- β-silicon nitride, Si vacancy defect (Vac_Si), total magnetization (μB): 2 for q = 0, 1 for q = -1: DD-r2SCAN + one-dimensional multiphonon theory with HSE06 coupling (remark: from an extrapolated curve; near or past the s-wave limit, so it only shows fast capture; such values missed their lab check badly, and real capture can be far faster) direct MPE hole capture cross section at room temperature (initial charge -1) 9.2e-15 cm²